[PBEsol] NaHSe in P21/m, No. 11: volume = 18.8 Å^3/atom